First-principles data

Task: estimate the r²SCAN+D3(BJ)-ATM result for a neutral In-on-Ga antisite in CaIn2Ga2 (I4/mmm) (25-atom cell, from the pure elements).
Answer: formation energy E_f 0.28 eV

Task: estimate the PBEsol+U result for orthorhombic UPO4Cl (#63).
Answer: largest local magnetic moment (spin contribution) 1.656 μB

Q: What does MACE-MPA-0 (machine-learned potential) give for orthorhombic Ni6Cu5Al (#71)?
A: The formation energy per atom is -0.10 eV atom⁻¹.

Task: estimate the PBEsol result for cubic Cs2KRhCl6 (#225).
Answer: elastic modulus C44 6.04 GPa, Hill-averaged Poisson ratio 0.294, longitudinal sound velocity vl (polycrystalline) 3.140 km/s, aggregate shear-wave velocity VS 1.695 km/s and Debye temperature from elastic wave velocities 183.1 K

Q: What does r2SCAN give for triclinic PbSnSe2 (#2)?
A: The calculated highest occupied to lowest unoccupied eigenvalue gap is 0.042 eV.

Q: What does r2SCAN give for monoclinic MgHgS2 (#8)?
A: The G_VRH is 17.73 GPa, the aggregate Young's modulus Y (VRH) is 48.35 GPa, the Hill-averaged Poisson ratio is 0.363, the longitudinal sound velocity vl (polycrystalline) is 4.084 km/s, the aggregate shear-wave velocity VS is 1.893 km/s and the Debye temperature from elastic wave velocities is 219.3 K.

Q: What does r²SCAN+rVV10 give for a neutral Ti interstitial in Ti5Co3 (P63/mcm) (32-atom cell, Co-rich)?
A: The formation energy E_f is 1.81 eV.

Task: estimate the HSE06 result for the (11-20) face of rhombohedral Sn2Ge3Se2Te3 (#160) (4.2 Å thick layer).
Answer: E_vac − E_CBM 3.75 eV

Task: estimate the rev-vdW-DF2 result for V substituting for Ge in Hf2Ge (I4/mcm) (1 in 8) (remark: doubtful: it includes the strain energy of another functional's geometry).
Answer: energy of substitution 3.01 eV

Task: estimate the vdW-DF2 result for monoclinic Sr2IrInO6 (#12).
Answer: electronic DOS in a window of about ±0.4 eV centered on the Fermi energy 0.460 states/eV per atom, spin polarization ratio near the Fermi energy -44.17 % and largest local magnetic moment (spin contribution) 0.982 μB

Task: estimate the SevenNet-l3i5 (machine-learned potential) result for the (100) surface of V3Ru4Ni (I4/mmm) (10.5 Å film).
Answer: E_surf 1.96 J/m²

Q: What does B1WC give for Al5GaN5P (R3)?
A: The calculated electronic band gap is 3.43 eV.

Task: estimate the PBEsol result for tetragonal Fe4Co2SnSi (#115).
Answer: elastic modulus C13 190.9 GPa, elastic modulus C33 259.3 GPa, elastic modulus C44 140.0 GPa, largest local magnetic moment (spin contribution) 2.759 μB and Hill-averaged Poisson ratio 0.325

Q: What does PBEsol give for Cs3Rb2CuBiSb (R3m)?
A: The compression modulus is 14 GPa.

Task: estimate the r2SCAN result for the (100) surface of Fe2Pd3Ni (C2/m) (15.8 Å film).
Answer: electronic DOS in a window of about ±0.2 eV centered on the Fermi energy 0.659 states/eV per atom, spin polarization ratio near the Fermi energy -61.26 % and largest local magnetic moment (spin contribution) 3.520 μB

Task: estimate the LDA result for cubic Mn3Cr8Si5 (#221) (remark: doubtful).
Answer: electronic DOS in a window of about ±0.4 eV centered on the Fermi energy 1.406 states/eV per atom, spin polarization ratio near the Fermi energy -25.07 % and largest local magnetic moment (spin contribution) 1.435 μB

Q: What does MACE-MPA-0 (machine-learned potential) give for molybdenum-site tungsten (W_{Mo}) in rhombohedral Mo2Cr3Fe (#166) (1 of 8 replaced)?
A: The energy of substitution is -0.17 eV.

Task: estimate the HSE06 result for calcium-site scandium (Sc_{Ca}) in rhombohedral SrCaNI (#160) (1 of 7 replaced) (remark: doubtful).
Answer: M_tot per cell 0.000 μB and largest local magnetic moment (spin contribution) 0.000 μB

Task: estimate the vdW-DF-cx result for the (010) face of monoclinic La3NPBi (#11) (6.5 Å thick layer).
Answer: E_vac − E_CBM 1.78 eV

Task: estimate the PET-OMat-S (machine-learned potential) result for the neutral molybdenum vacancy (V_{Mo}) in trigonal NbW4Mo (#156) (36-atom simulation cell, with respect to the elemental phases).
Answer: formation energy E_f 4.12 eV

Q: What does r2SCAN give for a neutral P vacancy (site 1 of 3) in W2P3 (C2/m) (30-atom cell, W-rich)?
A: The formation energy E_f is 2.71 eV.

Q: What does BLYP+D3 give for the (100) face of tetragonal In2Se5 (#87) (7.3 Å thick layer) (remark: doubtful: it includes the strain energy of another functional's geometry)?
A: The E_surf is 0.40 J/m².

Task: estimate the HSE06 result for the (101) face of tetragonal LiYF4 (9.3 Å thick layer) (remark: doubtful: the cell's symmetry or starting geometry may have kept it from a lower structure).
Answer: calculated electronic band gap 8.37 eV
In experiments on bulk LiYF4 (scheelite, I41/a), the band gap is 10.3 eV (single crystal).

Task: estimate the r2SCAN result for the (110) face of monoclinic HgPb2Br4 (#12) (8.4 Å thick layer).
Answer: E_vac − E_CBM 3.23 eV